Computed values

PdGe2 (palladium germanide) (Fm-3m); DFT (r2SCAN); E_form: -0.1 eV per atom
Y8Ge3Te5 (R-3m); r2SCAN+rVV10; E_form: -1.5 eV per atom